Q: What does hybrid DFT (HSE06) give for Zn(N3)2 (space group #5)?
A: The computed band gap is 5.2 eV.

Task: estimate the r2SCANh result for ZnUO4 (space group #65).
Answer: net moment 0.0 μB/atom

Q: What does DFT (r2SCAN) give for the (11-21) surface of 6H-GaAs (space group P63mc)?
A: The surface energy is 0.8 J/m2.
Experiment gives GaAs (F-43m) a surface energy of 0.87 J/m² ((110) face, fracture energy, fracture experiments).

Q: What does r2SCAN+rVV10 give for B2AsP (space group P-4m2)?
A: The net moment is 0.0 μB/atom.

Task: estimate the DFT (r2SCAN) result for a neutral N vacancy (V_N) in SrBe2N2 (space group #127) (N-rich).
Answer: defect formation energy 3.8 eV

Q: What does r2SCAN, against HSE06's band edges give for B on Si's site in SiS2 (space group Pn-3m)?
A: The defect's donor level, below the conduction-band bottom is 2.72 eV.

Task: estimate the DFT (r2SCAN) result for Nd10SiO4(AsO4)9 (space group #82) (remark: 4f moments left out; the magnetic order is undecided).
Answer: net moment 0.0 μB/atom

Q: What does hybrid DFT (HSE06) give for K3NbTeS3 (space group #6)?
A: The computed least direct gap is 2.47 eV.

Task: estimate the DFT (r2SCAN) result for β-Ge3N4 (space group P63/m).
Answer: density 5.24 g/cm³ and cohesive energy 4.52 eV/atom
As measured, Ge3N4 (hexagonal) has a density of 5.25 g/cm³ (powder, 298 K).

Task: estimate the DFT (r2SCAN) result for Ba3GeI2 (space group C2/m).
Answer: computed band gap 0.4 eV

Task: estimate the DFT (r2SCAN) result for CaGe3Se6 (space group #146).
Answer: net moment 0.0 μB/atom

Task: estimate the r2SCAN+rVV10 result for the NiTiF8 (0 0 1) surface (space group #113).
Answer: semilocal ionisation energy 9.83 eV and semilocal electron affinity 8.38 eV

Q: What does r2SCAN+rVV10 give for CsIn2SbTe2 (space group P-4m2)?
A: The shear modulus is 15 GPa and the Young's modulus is 38 GPa.

Task: estimate the DFT (r2SCAN) result for WP (space group #109).
Answer: density 12.32 g/cm³, energy above competing phases 45 meV/atom, cohesive energy 6.06 eV/atom and states at Fermi level 0.53 per eV per atom
As measured, WP (MnP type, Pnma) has a density of 12.06 g/cm³ (direct density measurement).

Task: estimate the r2SCAN+rVV10 result for Be3SiPS2Cl3 (space group I212121).
Answer: energy of formation -1.2 eV/atom

Q: What does DFT (r2SCAN) give for ZrTiN2 (space group P4/mmm)?
A: The bulk modulus is 272 GPa.